First-principles data

According to HSE06 (partly with r2SCAN force constants) + T-matrix and Boltzmann transport, a Cr-for-C substitution (Cr_{C}) in 4H-carborundum (polytype 4H, cubic-like (k) C position, uncharged, 2 unpaired e⁻, Cr displaced on relaxation to an interstitial-like position next to the vacated site, 1E20 defects/cm3, directional mean) (remark: the same calculation in r2SCAN missed its lab check; leaves out scattering by the defect's spin or reorientation; from a small supercell, whose images affect the defect strongly) has a reduction of the lattice thermal conductivity at 300 K of 65 % and an added thermal resistivity at 300 K of 4.0 m K/kW.